Formula; Space group; Theory; Result
CsIOF4; No. 62; r²SCAN; r2SCAN gap without the coupling 5.65 eV
Y8BSe3S4; No. 166; r²SCAN; volume 22.2 Å³ per atom
VSnCsBr6; No. 149; r2SCAN+U+rVV10; volume 37.9 Å³ per atom
CdLa2BaO5; No. 140; r²SCAN; "hole mass (in the ab plane) 1.5 m_e; hole mass (along c) 2.5 m_e"
NbPd9In2; P4/mmm; r²SCAN; states at the Fermi level 0.25 per eV per atom
GaCo8Fe4Ge3; No. 166; r²SCAN; energy of formation -0.23 eV per atom
MnZn2N3; No. 36; HSE; computed least direct gap 1.57 eV
La4ON3; Pm-3m; r²SCAN; "states at the Fermi level per eV per atom of its element (La 5d) 0.31; states at the Fermi level per eV per atom of its element (La 4f) 0.043; states at the Fermi level per eV per atom of its element (O 2p) 0.016; states at the Fermi level per eV per atom of its element (N 2p) 0.054"
LaYPd2In4; Amm2; r²SCAN; "electrons per atom (filled shells, Pd 4d) 9.3; band centre from the Fermi level (filled shells, Pd 4d) -3.28 eV; electrons per atom (filled shells, In 5s) 1.1; band centre from the Fermi level (filled shells, In 5s) -5.88 eV; electrons per atom (filled shells, In 5p) 2.1; band centre from the Fermi level (filled shells, In 5p) -2.61 eV"
SrLa2GeN; P4/mmm; r2SCAN+rVV10; "field gradient Vzz (Sr) -14.7 ×10²¹ V/m²; field gradient's asymmetry (Sr) 0.00; quadrupole coupling size (Sr) 109 MHz; highest NQR line (Sr) 18.1 MHz; field gradient Vzz (La) -33.4 ×10²¹ V/m²; field gradient's asymmetry (La) 0.01"
C28H38Br2Cu2N2P2PtS2; P-1; r2SCAN+rVV10; "nearest neighbours (H–C) 1.08 Å; nearest neighbours (N–C) 1.15 Å; nearest neighbours (C–C) 1.26 Å; nearest neighbours (C–S) 1.75 Å; nearest neighbours (C–P) 1.81 Å; nearest neighbours (Cu–C) 1.98 Å"
Ga5Au2Ba; No. 12; r²SCAN; "field gradient Vzz (Ba) 6.57 ×10²¹ V/m²; field gradient's asymmetry (Ba) 0.47; quadrupole coupling size (Ba) 37.5 MHz; highest NQR line (Ba) 19.4 MHz"